| compound | symmetry | case | theory | remark | result |
|---|---|---|---|---|---|
| polar Pca2_1 Hf₀.₅Zr₀.₅O₂(001) slab between the (110) faces of two molybdenum electrodes shorted together | - | 8-cation-plane ordered alloy film, Mo (bcc) strained to match, abrupt contacts, up-polarized single-domain state, P vs. cubic fluorite, top contact with 1/2 added O per terminal cation | TASK on r²SCAN+rVV10 geometries | not checked against measurements | n-type Schottky barrier shift at the top interface with respect to the stoichiometric case 0.09 eV |
| Mn single atom on freestanding graphene with a one-hexagon pore whose 6 edge atoms are singly passivated by F | - | - | r²SCAN+rVV10 | this method missed its lab check; the top is a crossing of two electronic states | saddle-point energy for permeation relative to the free atom 0.33 eV; relative energy of the pass-through transition state (zero: Mn atom in its bulk) 3.78 eV; energy difference between the penetration transition state and an adatom on the pristine sheet, positive if the transition state is higher 0.74 eV |
| clean NiAl(110) | - | surface Al atom (bonded to 6 Ni and 2 Al, and to N of the adsorbate; 0.2 Å above the adsorbate-free surface's top heavy atom; one of 2 alike) beside intact adsorbed SiH(NMe2)3, adsorbed at an areal density of 1.08/nm² | r²SCAN on r²SCAN+rVV10 geometries | at best metastable, as a reacted form is lower | Al Bader charge (ground state) 1.64 e; Bader charge on Al in the core-hole state, including the charge of the hole 0.17 e |
| Si(111) with one H bonded to every outermost Si atom | - | etch step (*Si)3SiH + HF(g) + HF(g) → (*Si)3SiF + HF(g) + H2(g) (HF replacing H, with a second HF as the proton's relay), 1.15 nm² surface cell | rev-vdW-DF2//r²SCAN+rVV10 | not checked against measurements | ΔE_co-ads of the two molecules prior to reaction (negative means binding) -0.46 eV; energy of the separated products relative to the separated reactants -0.98 eV; final-state energy before desorption, relative to the separated reactants -1.29 eV; E_des of both gaseous products 0.31 eV |
| a-Si₂N₂O with mixed termination (1.7 NH₂ + 3.4 OH + 3.4 NH per nm²) | - | reaction O-H* + GeCl4 → O-GeCl3* + HCl, 1.18 nm² supercell | r²SCAN+rVV10 | this method missed its lab check on barriers; includes a surface proton's move; its edge-sharing tetrahedra may be unusually reactive; one patch of a glass that a learned potential made; the slab has a lower form | activation energy from the adsorbed state 0.80 eV |
| dehydrated amorphous SiO₂ with strained, exposed Si sites and 1.4 free OH/nm² | - | surface O atom (bonded to Si, and to Si of the adsorbate; 0.3 Å below the adsorbate-free surface's top heavy atom) beside reacted Si(OEt)4 (split into C6H15O3Si (on O) and C2H5O (on Si)), adsorbed at an areal density of 0.69/nm² | r²SCAN ΔSCF on r²SCAN+rVV10 geometries | its lab check passed, but had no case like this; one small patch, and a learned potential made the glass; the surface is metastable, as it has a lower form; other products may be lower | O 1s core-electron binding energy (CEBE) from the adsorbate-free substrate's vacuum level on a scale anchored to one measured line 537.99 eV; O 1s relative binding energy (substrate line set to zero) -0.18 eV; initial-state component of the O 1s binding energy shift with respect to the substrate line 0.01 eV; O 1s final-state shift vs. the substrate line -0.19 eV |
| the second intermediate in the aqueous cleavage of the Si-N bond of Si(NH2)2(OH)-NHSiH3 (a cluster model of silicon nitride) by OH⁻ | - | 3 further explicit waters, etchant at 1 mol/L, associative path; at this point: adduct | ωB97M-V/SMD//B3LYP-D4 | - | Si-N WBO (bond to leaving group) 0.37; IAO net charge q(Si) of the central atom 1.76 e; leaving-nitrogen IAO charge -0.95 e |
| Ru(CH₂CHCHCH₂)(CO)* dissociation into Ru(CO)* and CH₂CHCHCH₂* on Ru(0001) | - | - | RPBE//rev-vdW-DF2 | - | forward barrier E_a,fwd, referenced to the adsorbed reactant 0.63 eV |
| gas-phase dissociation AlH(NMe3) → AlH + NMe3 | - | - | CCSD(T)//ωB97X-D3(BJ) | not checked against measurements | D_0 0.76 eV |
| neutral C atom interacting with a neutral Pd atom in vacuum | - | lowest electronic state found, head-on collision, vs. center-of-mass energy | scalar-relativistic CCSD(T) | not checked against measurements | r_min(E = 1 eV) 1.318 Å; r_min(E = 3 eV) 1.266 Å; r_min(E = 10 eV) 1.152 Å; r_min(E = 30 eV) 0.995 Å; r_min(E = 100 eV) 0.797 Å; r_min(E = 300 eV) 0.614 Å |
| monoclinic zirconium dioxide | - | pair made of a substitutional Cl impurity at the O site and H in an interstitial position, +2 charge state, on the oxygen site with 3 zirconium neighbors between 2.05 and 2.16 Å | DFT-r2SCAN | such values missed their lab check | initial-state shift in O 1s core-electron binding energy (ΔCEBE) from its perfect-crystal value, for a single atom 0.9 Å from the defect center 1.65 eV; initial-state shift in O 1s core-electron binding energy (ΔCEBE) from its perfect-crystal value, for a single atom 2.6 Å from the defect center 0.39 eV; initial-state shift in O 1s core-electron binding energy (ΔCEBE) from its perfect-crystal value, for a single atom 2.9 Å from the defect center 0.55 eV; O 1s ΔBE (initial state, defective minus perfect crystal, 2-atom average at 3.2 Å from the defect center) 0.36 eV; initial-state shift in O 1s core-electron binding energy (ΔCEBE) from its perfect-crystal value, for a single atom 3.3 Å from the defect center 0.60 eV; initial-state shift in O 1s core-electron binding energy (ΔCEBE) from its perfect-crystal value, for a single atom 3.6 Å from the defect center 0.33 eV |
| titanium disilicide | Fddd | randomly distributed Si vacancies, 18% of Si sites, equivalent to 11.9 per 100 total lattice sites, no thermal vibrations, isotropic average | r²SCAN + Kubo-Greenwood on PBEsol geometries | not checked against measurements; the lattice partly rebuilt itself on relaxing; a cell changed shape, which a film might not allow; not fully relaxed | residual resistivity ρ_0 155 μΩ·cm; residual resistivity per unit defect concentration 13 μΩ cm per % of sites |
| near-interfacial V_O defect with one H atom added, a-Al₂O₃ on a-In₃GaZn₂O₈ | - | 0.6 angstroms inside the In₃GaZn₂O₈ (amorphous) from interface 2 | DFT-r2SCAN | one site in one model; not checked against measurements | energy required to remove the H atom to a free neutral atom at fixed defect charge +1 3.54 eV |
| S substituting for Co at the coincidence interface of Si-terminated CoSi2(111) with two sheets of graphene | - | solute coverage of one atom per 1.10 nm², surface unit cells matched 3:7, relative rotation 10.9°, 0.1% and 0.1% strain on graphene | rev-vdW-DF2 | the same calculation in r2SCAN missed its lab check; an idealized interface, with no sites tried inside the graphene | Rice-Wang embrittlement energy per solute atom, signed negative for embrittlers and positive for cohesion enhancers, solute ending up on the CoSi₂ fracture surface -0.38 eV |
| gas-phase dissociation CuCl(NMe3) → Cu(NMe3) + Cl | - | - | PBE0-D3(BJ)//ωB97X-D3(BJ) | not checked against measurements | D_0 4.91 eV |
| bixbyite Y₂O₃(111) with 3.1 bridging OH nm⁻², after Cl substitution of 3.1 OH nm⁻² | - | 1.94 nm² surface cell | r²SCAN+rVV10 | from a provisional projection | bond-averaged Cl-Y ICOHP for added Cl atoms with Y coordination number 3 -2.29 eV; mean ICOBI per Cl–Y bond, added Cl with 3 Y neighbors 0.33 |